Computed values

compound & case & method & remark & stable charge with the Fermi level at the VBM of ZnO [e] & stable charge with the Fermi level at the CBM of ZnO [e] \\
\hline
an O vacancy with added H near the interface of amorphous Al2O3 on ZnO(11-20) & 0.5 Å into the amorphous Al2O3 from interface 1 & TASK & one site in one model; shallow levels aren't counted; the passivant doesn't stay bonded at the defect; its depth differs with its charge & 3 & 1 \\